DFT results

## shorted capacitor of wurtzite Al0.67Sc0.33N (0001) on Mo(110) and under Ru(0001), 8 cation planes thick, ordered alloy with zigzag chains of the rarer cation, bcc Mo and hcp Ru strained to fit the film, abrupt single-domain model, polarized toward the top interface, at the interface that the polarization points away from
r2SCAN+rVV10 results
remark: not checked against measurements
area-normalised count of contacts from film nitrogen to electrode molybdenum: 19.3 per nm²
minimum distance between N in the film and Mo in the electrode: 2.06 Å
interatomic distance averaged over N(film)···Mo(electrode) contacts: 2.33 Å
area-normalised count of contacts from film aluminum to electrode molybdenum: 13.3 per nm²
minimum distance between Al in the film and Mo in the electrode: 2.66 Å
interatomic distance averaged over Al(film)···Mo(electrode) contacts: 2.92 Å